First-principles data

compound & space group & method & formation energy [eV per atom] \\
\hline
Sc$_{3}$Se$_{2}$O$_{2}$ & C2/m, no. 12 & SevenNet-l3i5 (machine-learned potential) & -2.36 \\
intermetallic Ta$_{2}$Pt$_{2}$In & I4/mmm, no. 139 & HSE06 & -0.59 \\